{"compound": "bare (001)-oriented monoclinic HfO2 surface", "system": "ordered monolayer of the thiol C8H18S (R-SH → RS* + H*, R = octyl, H* on a surface anion), grafting density 2.53 molecules/nm², 2 per simulation cell", "method": "r²SCAN+rVV10 on rev-vdW-DF2 geometries", "remark": "this kind of calculation missed its lab check; such changes were mostly too negative; includes a rearrangement of the surface", "change in work function on coating (the step in the vacuum level, with no band bending) [eV]": -0.52}
{"compound": "gaseous BCl(OEt)⁻", "system": "singlet, in loosely held pieces, anion of: chloro(ethoxo)boron", "method": "ωB97X-D3(BJ)", "zero-point energy [eV]": 1.977}